Compound; Case; Method; Remark; Result
amorphous In-Ga-O with In:Ga = 1:2; "O atom (bonded to 3 In and 1 Ga; 2.75 Å from the defect) at an O vacancy holding two H (charge +2; as one H on metal and a hydroxyl; the missing O was bonded to 2 Ga; nearest metals Ga at 1.8 Å, Ga at 2.0 Å, Ga at 2.7 Å, In at 3.3 Å and In at 3.5 Å)"; LAK on r2SCAN geometries; "such values missed their lab check; a learned potential made the glass"; quadrupole coupling C_Q of ¹⁷O 3.30 MHz
amorphous In-Zn oxide (In:Zn = 2:1); "O atom (bonded to 1 In and 2 Zn; 3.97 Å from the defect) at interstitial H (charge +1; as a hydroxyl; nearest metals In at 2.6 Å, In at 2.6 Å, In at 2.7 Å, Zn at 2.8 Å and Zn at 2.9 Å)"; HSE06 on r2SCAN geometries; "such values missed their lab check; a learned potential made the glass"; quadrupole coupling C_Q of ¹⁷O 5.36 MHz
a-In2O3; "O atom (bonded to 4 In; 3.44 Å from the defect) at an O vacancy holding two H (charge +2; as one H on metal and a hydroxyl; the missing O was bonded to 4 In; nearest metals In at 2.1 Å, In at 2.1 Å, In at 2.4 Å, In at 2.6 Å and In at 3.5 Å)"; DFT (r2SCAN); "such values missed their lab check; a learned potential made the glass"; "quadrupole coupling C_Q of ¹⁷O 1.26 MHz; field-gradient asymmetry η 0.68"
amorphous In-Zn oxide (In:Zn = 1:5); "O atom (bonded to 4 Zn; 2.57 Å from the defect) at an O vacancy holding one H (charge +1; as H on metal; the missing O was bonded to 2 In and 2 Zn; nearest metals Zn at 2.0 Å, Zn at 2.0 Å, In at 2.2 Å, In at 2.9 Å and Zn at 3.2 Å)"; DFT (r2SCAN); "such values missed their lab check; a learned potential made the glass"; "quadrupole coupling C_Q of ¹⁷O 1.82 MHz; field-gradient asymmetry η 0.89"
amorphous In-Ga-O with In:Ga = 3:1; "O atom (bonded to 3 In; 3.72 Å from the defect) at interstitial H (charge -1; as H on metal; nearest metals In at 1.9 Å, In at 2.0 Å, Ga at 2.7 Å, In at 3.2 Å and In at 3.2 Å)"; HSE06 on r2SCAN geometries; "such values missed their lab check; a learned potential made the glass; usually not the lowest form at this charge; includes a lasting rearrangement of the glass"; quadrupole coupling C_Q of ¹⁷O 4.60 MHz
amorphous Ga2O3; "O atom (bonded to 3 Ga; 3.69 Å from the defect) at interstitial H (charge +1; as a hydroxyl; nearest metals Ga at 2.4 Å, Ga at 2.7 Å, Ga at 3.1 Å, Ga at 3.3 Å and Ga at 3.3 Å)"; DFT (r2SCAN); "such values missed their lab check; a learned potential made the glass"; "quadrupole coupling C_Q of ¹⁷O 4.83 MHz; field-gradient asymmetry η 0.44"
amorphous Ga-Zn-O with Ga:Zn = 1:5; "O atom (bonded to 2 Ga and 1 Zn; 2.77 Å from the defect) (the higher in coupling of 2 such) at an O vacancy holding two H (charge 0; as two H on metals; the missing O was bonded to 1 Ga and 3 Zn; nearest metals Zn at 1.6 Å, Ga at 2.0 Å, Zn at 2.2 Å, Zn at 2.3 Å and Ga at 3.3 Å)"; LAK on r2SCAN geometries; "such values missed their lab check; a learned potential made the glass"; quadrupole coupling C_Q of ¹⁷O 4.81 MHz
amorphous Ga-Zn-O with Ga:Zn = 1:1; O atom (bonded to 1 Ga and 3 Zn at 1.85 to 2.38 Å), defect-free, melt-quenched sample 8; r2SCAN with semicore states; "such values missed their lab check; a learned potential made the glass; the sign means little, as η is near 1"; quadrupole coupling C_Q of ¹⁷O 2.31 MHz
amorphous In-Zn-O with In:Zn = 1:1; O atom (bonded to 2 In and 2 Zn at 1.90 to 2.19 Å), defect-free, melt-quenched sample 5; LAK on r2SCAN geometries; "such values missed their lab check; a learned potential made the glass"; quadrupole coupling C_Q of ¹⁷O 1.53 MHz
amorphous In-Ga-Zn-O (In:Ga:Zn = 3:1:1); "O atom (bonded to 2 In, 1 Ga and 1 Zn; 3.25 Å from the defect) at an O vacancy holding one H (charge +1; as H on metal; the missing O was bonded to 2 In and 2 Zn; nearest metals Zn at 1.7 Å, Zn at 1.8 Å, In at 2.5 Å, In at 2.7 Å and Zn at 3.6 Å)"; DFT (r2SCAN); "such values missed their lab check; a learned potential made the glass"; "quadrupole coupling C_Q of ¹⁷O 2.69 MHz; field-gradient asymmetry η 0.84"
amorphous In-Ga-Zn-O (In:Ga:Zn = 1:4:1); O atom (bonded to 1 In and 2 Ga at 1.83 to 2.27 Å), defect-free, melt-quenched sample 5; r2SCAN with semicore states; "such values missed their lab check; a learned potential made the glass"; quadrupole coupling C_Q of ¹⁷O 5.45 MHz
amorphous In-Ga-O with In:Ga = 1:5; O atom (bonded to 1 In and 2 Ga at 1.82 to 2.11 Å), defect-free, melt-quenched sample 7; r2SCAN with semicore states; "such values missed their lab check; a learned potential made the glass"; quadrupole coupling C_Q of ¹⁷O 6.08 MHz